DFT results

- initially bare β-Si3N4(10-10), then modified (added HF: 6.8 per nm²), recoil ejection of SiF2 from the surface, single trajectory, recoil energy 13.9 eV, whole SiF2 group kicked along the outward surface normal, 2 Si–N bonds to the surface, group's Si atom 2.26 Å below the topmost atom, 1.32 nm² cell, 0 K: r2SCAN molecular dynamics peak restoring force on the SiF2 group 7.98 eV/Å, Δz of SiF2 at F_max 1.00 Å, ejection angle from the surface normal as the SiF2 clears the surface 11 °, lateral kinetic energy of SiF2 as it clears the surface 0.03 eV, rovibrational kinetic energy of SiF2 as it clears the surface 0.60 eV, kinetic energy of the substrate when the SiF2 group clears the surface 2.66 eV